{"formula": "orthorhombic calcium oxide (CaO₂)", "sg": "Pna2₁", "case": "(100) facet, 14.0 Å film", "xc": "DFT-PBEsol", "E_vac − E_VBM [eV]": 4.14}
{"formula": "Mg2CdHg5S8", "sg": "I-42m", "xc": "vdW-DF2", "E_form [eV/atom]": -0.55}
{"formula": "tetragonal tantalum tungsten oxide (Ta₂WO₆)", "sg": "P4₂/mnm", "case": "(001) facet, 12.7 Å film", "xc": "hybrid DFT (HSE06)", "calculated energy gap [eV]": 0.00}
{"formula": "orthorhombic iridium nickel silicide (IrNi₃Si₂)", "sg": "Pmc2₁", "case": "neutral missing Si atom (next to 4 Ir and 5 Ni), 24-atom cell", "xc": "hybrid DFT (HSE06)", "D(E) averaged from about 0.4 eV below to about 0.4 eV above EF [states/eV per atom]": 0.352}
{"formula": "IrRh₂ intermetallic", "case": "(001) surface slab, about 11 Å thick, with Ni for the outermost Ir", "xc": "DFT (r2SCAN)", "D(E) averaged from about 0.2 eV below to about 0.2 eV above EF [states/eV per atom]": 1.415}
{"formula": "tetragonal Ba₂Au₃InGa₄ intermetallic", "sg": "P4̄m2", "case": "neutral Ga-on-Au antisite (4-fold site), 30-atom cell", "xc": "DFT-PBEsol", "D(E) averaged from about 0.4 eV below to about 0.4 eV above EF [states/eV per atom]": 0.475}
{"formula": "triclinic Mo₂V₂S₅Se₃", "sg": "P1", "xc": "HSE06+D3(BJ)", "remark": "doubtful: a missing or small moment may come from starting with too little spin, or none", "D(E) averaged from about 0.4 eV below to about 0.4 eV above EF [states/eV per atom]": 0.343}
{"formula": "orthorhombic niobium rhodium arsenide (NbRhAs)", "sg": "Pnma", "xc": "BEEF-vdW", "D(E) averaged from about 0.4 eV below to about 0.4 eV above EF [states/eV per atom]": 0.723}
{"formula": "tetragonal Ta₃Nb₂Au intermetallic", "sg": "P4/mmm", "xc": "hybrid DFT (HSE06)", "calculated energy gap [eV]": 0.00}
{"formula": "AuInBi", "sg": "P3m1", "case": "Sn substituting for In (site 1 of 3), 1 in 12", "xc": "optB88-vdW", "remark": "doubtful: it includes the strain energy of another functional's geometry", "substitution energy [eV]": 0.18}
{"formula": "In3GaPAs3", "sg": "P3m1", "case": "(11-20) surface, 10.5 Å film", "xc": "DFT-PBEsol", "surface energy σ [J m-2]": 0.50}
{"formula": "hexagonal CaLaPt₂Ni₆B₂", "sg": "P6/mmm", "case": "neutral missing Ni atom, 36-atom cell", "xc": "DFT-PBEsol", "D(E) averaged from about 0.4 eV below to about 0.4 eV above EF [states/eV per atom]": 0.438}
{"formula": "tetragonal Sr₂NiO₃Cl(100) surface", "sg": "P4/nmm", "case": "7.6 Å film", "xc": "r2SCAN+rVV10", "maximum site-projected spin moment [Bohr magnetons]": 0.955}
{"formula": "hexagonal WCo₅ intermetallic", "sg": "P6̄2m", "xc": "DFT (r2SCAN)", "remark": "doubtful", "E_form [eV/atom]": 0.14}
{"formula": "MgYPt2", "case": "(110) film, about 7 Å thick, with Al for the outermost Mg", "xc": "BEEF-vdW", "calculated energy gap [eV]": 0.00}
{"formula": "MgHf4N5", "sg": "I4/m", "case": "(100) surface, 10.6 Å film", "xc": "hybrid DFT (HSE06)", "D(E) averaged from about 0.2 eV below to about 0.2 eV above EF [states/eV per atom]": 0.278}
{"formula": "InZnVF6", "sg": "P312", "case": "(11-20) surface, 8.0 Å film", "xc": "DFT (r2SCAN)", "maximum site-projected spin moment [Bohr magnetons]": 1.635}
{"formula": "hexagonal Sr₂FeGa₃ intermetallic", "sg": "P6₃/mmc", "case": "Al incorporated on the Fe sublattice, 1 in 6", "xc": "DFT-PBEsol", "remark": "not the ground state", "substitution energy [eV]": -1.05}
{"formula": "CuBSe2", "sg": "Pna21", "xc": "HLE16", "hole conductivity effective mass (directional harmonic mean) [m_0]": 0.510}
{"formula": "TiNiP", "sg": "Pnma", "case": "(001) surface, 10.3 Å film", "xc": "WC", "remark": "doubtful: it includes the strain energy of another functional's geometry", "surface energy σ [J m-2]": 2.63}
{"formula": "TiWO3", "sg": "C2/m", "case": "(100) surface, 15.6 Å film", "xc": "DFT (r2SCAN)", "calculated energy gap [eV]": 0.00}
{"formula": "tetragonal strontium zinc arsenide (SrZn₂As₂)", "sg": "I4/mmm", "case": "(100) facet, 8.0 Å film", "xc": "hybrid DFT (HSE06)", "calculated energy gap [eV]": 0.64}
{"formula": "tetragonal Pt₄NiAu intermetallic", "sg": "P4/mmm", "case": "(101) facet, 10.7 Å film", "xc": "DFT-PBEsol", "D(E) averaged from about 0.2 eV below to about 0.2 eV above EF [states/eV per atom]": 1.409, "spin polarization P close to the Fermi level [%]": -28.59, "maximum site-projected spin moment [Bohr magnetons]": 0.886}
{"formula": "monoclinic magnesium lead selenide (Mg₃Pb₄Se₇)", "sg": "C2/m", "case": "(110) facet, 8.0 Å film", "xc": "DFT-PBEsol", "E_vac − E_VBM [eV]": 5.03}
{"formula": "monoclinic magnesium hafnium zirconium nitride (Mg₃Hf₂ZrN₆)", "sg": "C2/m", "xc": "DFT-PBEsol", "arithmetic mean of the Voigt and Reuss shear moduli [GPa]": 138.4, "polycrystalline Young's modulus (Hill) [GPa]": 335.5, "formation energy referenced to the R3̄m phases of MgHfN₂ and MgZrN₂ [meV per atom]": 0.966, "νH": 0.212, "longitudinal acoustic velocity (polycrystalline average) [km/s]": 7.096, "polycrystalline transverse sound velocity [km/s]": 4.289}
{"formula": "trigonal hafnium zirconium tin selenide (HfZrSn₂Se₈)", "sg": "P3̄m1", "case": "I incorporated on the Se sublattice (site 2 of 4), 1 in 24", "xc": "HSE06+D3(BJ)", "remark": "doubtful", "calculated largest eigenvalue gap in the neighborhood of the Fermi level [eV]": 0.667, "total magnetization of the cell [Bohr magnetons]": 0.500, "maximum site-projected spin moment [Bohr magnetons]": 0.048}
{"formula": "cubic magnesium scandium nitride (Mg₂Sc₆N)", "sg": "Fm3̄m", "case": "(111) facet, 15.7 Å film", "xc": "DFT-PBEsol", "surface energy σ [J m-2]": 1.26}
{"formula": "trigonal PtNi₃Cu₂Al₄ intermetallic", "sg": "P3m1", "xc": "PET-OMat-S (machine-learned potential)", "E_form [eV/atom]": -0.45}
{"formula": "MgLaNiAl", "sg": "Cmc21", "case": "(110) surface, 7.9 Å film", "xc": "DFT-PBEsol", "D(E) averaged from about 0.2 eV below to about 0.2 eV above EF [states/eV per atom]": 0.728}
{"formula": "orthorhombic lanthanum copper oxide (La₃CuO₆)", "sg": "Cmc2₁", "case": "neutral missing O atom (site 4 of 4), 40-atom cell", "xc": "DFT-PBEsol", "calculated largest eigenvalue gap in the neighborhood of the Fermi level [eV]": 1.871, "calculated energy separation between the highest filled and lowest empty states [eV]": 0.037}
{"formula": "cubic HgTl intermetallic", "sg": "Pm3̄m", "case": "(110) facet, 10.6 Å film", "xc": "hybrid DFT (HSE06)", "remark": "doubtful: it includes the strain energy of another functional's geometry", "surface energy σ [J m-2]": 0.22}
{"formula": "Ga2S2Te", "sg": "I41md", "case": "Ta substituting for Ga, 1 in 16", "xc": "HISS", "remark": "doubtful", "calculated largest eigenvalue gap in the neighborhood of the Fermi level [eV]": 1.877}